HSE06 hybrid DFT predicts that an O vacancy near the interface of SiO2 on the polar faces of 4H-SiC (4.0 Å into the amorphous SiO2 from interface 1, the Si face, (0001), of 4H-SiC against SiO2, at a site bonded to 2 Si) (remark: one site in one model; one charge is only metastable; a nearby site is lower; a lower state of another sort isn't counted; this method missed its lab check; includes rebonding) has an E_vert(+2 → +1) − EV in 4H-SiC of 3.20 eV, an energy gained by relaxing the defect in charge state +1 from the geometry of charge state +2 of 3.40 eV and a total mass-weighted displacement, +2/+1 of 15.5 amu^½ Å.